First-principles data

r2SCAN meta-GGA predicts that an O atom (bonded to 2 In and 2 Zn; 2.68 Å from the defect) at an O vacancy holding one H (charge -1; as H on metal; the missing O was bonded to 1 In, 1 Ga and 1 Zn; nearest metals Ga at 1.8 Å, Zn at 2.1 Å, In at 2.3 Å, Zn at 2.9 Å and Zn at 3.2 Å) in amorphous InGaZnO4 of low density (5.24 g/cm³) (remark: not checked against measurements; a learned potential made the glass; it may ionize in a larger cell; metals trap two of the electrons, and in HSE06 such forms are almost never as stable as charge +1; without the cell's charged background, about 0.2 eV higher per unit of positive charge; with the core hole its sign may differ) has an O 1s binding energy shift in the initial-state approximation, relative to the O mean in the pristine film of 0.12 eV and a defect-induced initial-state shift in the O 1s binding energy of the same atom of 0.32 eV.